Calculated properties

Compound & System & Functional & d$_{min}$(C-Ru) [Å] & net atomic charge of the C solute from Bader analysis [e] & Voronoi volume of the C solute [Å3] \\
\hline
interstitial C at the asymmetric 70° grain boundary (10 -6 -4 1)/(8 -6 -2 -9) in hcp Ru & site ranked 39 of 94 from the most stable by a learned potential, 0.99 solute atoms per nm² & DFT-r2SCAN & 1.98 & -0.82 & 10.0 \\